gaseous S2F2⁻, doublet, anion of: disulfur difluoride
functional: ωB97X-D3(BJ)
r_min(S–F bond): 1.713 Å
longest S–F bond length: 2.059 Å
interatomic distance d(S-S): 1.929 Å